First-principles data

Crystal & Space group & System & Functional & Remark & Result \\
\hline
Al3BN4 & P-6m2, hexagonal & - & rVV10 & - & theoretical energy band gap 1.91 eV \\
Al2AsGaP2 & P3m1, trigonal & - & PBE & - & unit-cell parameter a 3.947 Å; c lattice constant 9.668 Å \\
Sb4Se3Te3 & Cm & sheet, 1 layer & HSE06@PBE & doubtful & electron affinity 4.35 eV \\
ZrTiSi2 & Pmn21 & (100) surface, 7.5 Å film & PBEsol & - & electron work function 3.79 eV \\